{"formula": "SnSr2Sb2", "sg": "P4/mbm", "xc": "r2SCAN+SOC", "formation energy [eV/atom]": -0.82}
{"formula": "Pd4HfSc3", "sg": "R-3m", "xc": "r2SCAN", "volume [Å³/atom]": 18.0}
{"formula": "VScO3", "sg": "Pnma", "case": "F_i⁰ center, 40-site supercell", "xc": "PBEsol", "net spin moment of the cell [μB]": 15, "largest spin moment on one atom [μB]": 1.514}
{"formula": "Au3In2Bi", "sg": "Cmcm", "xc": "PBEsol", "volume [Å³/atom]": 23.0}
{"formula": "Mo3W2Ta3", "sg": "R-3m", "case": "Sc_Ta center, 1 out of 12", "xc": "r2SCAN", "density of states within about 0.4 eV of the Fermi level [states/eV per atom]": 0.638}
{"formula": "Cr2CaB6", "sg": "Immm", "case": "N_i⁰ center, 27-site supercell, all Δμ = 0 relative to the elemental phases", "xc": "r2SCAN+rVV10", "formation energy [eV]": 2.48}
{"formula": "Cu4BaAs2(10-10) surface", "sg": "R-3m", "case": "6.0 Å thick film", "xc": "HISS", "density of states within about 0.2 eV of the Fermi level [states/eV per atom]": 0.243}
{"formula": "SiSb4Te7", "sg": "P-3m1", "case": "In_Si center, 1 out of 4", "xc": "rVV10", "substitution energy [eV]": -0.91}
{"formula": "Sn2Ag3Ni3", "sg": "Pmm2", "case": "Ni_Sn⁰ center (site 2 of 2), 32-site supercell, all Δμ = 0 relative to the elemental phases", "xc": "LDA", "remark": "doubtful: it includes the strain energy of another functional's geometry", "formation energy [eV]": 1.60}
{"formula": "ZnAg6Ca2(10-10) surface", "sg": "P-3m1", "case": "10.1 Å thick film", "xc": "HSE12s", "remark": "doubtful", "density of states within about 0.2 eV of the Fermi level [states/eV per atom]": 0.350}
{"formula": "ordered MgSe0.25Te0.75(11-20) surface", "sg": "R3m", "case": "6.7 Å thick film", "xc": "HSEsol", "ionization energy [eV]": 6.23}
{"formula": "LaAcS4(010) surface", "sg": "Cm", "case": "7.7 Å thick film", "xc": "PET-OMat-S (machine-learned potential)", "surface energy [J/m2]": 0.54}
{"formula": "AlGa2Fe5", "sg": "I4/mmm", "xc": "MS-PBEl", "remark": "doubtful: it includes the strain energy of another functional's geometry", "formation energy [eV/atom]": -0.12}
{"formula": "Zn2HgS3", "sg": "Cm", "case": "Sb_S center (next to 2 Hg and 2 Zn), 1 out of 15", "xc": "r2SCAN", "net spin moment of the cell [μB]": 0.999, "largest spin moment on one atom [μB]": 0.209}
{"formula": "Sc2Ca2Sb2P(100) surface", "sg": "I4/mmm", "case": "7.2 Å thick film", "xc": "SG4", "density of states within about 0.2 eV of the Fermi level [states/eV per atom]": 0.728}
{"formula": "delafossite YCuO2", "sg": "R-3m", "case": "Mn substituting for Cu, 1 in 7", "xc": "WC", "net spin moment of the cell [μB]": 4, "largest spin moment on one atom [μB]": 3.960}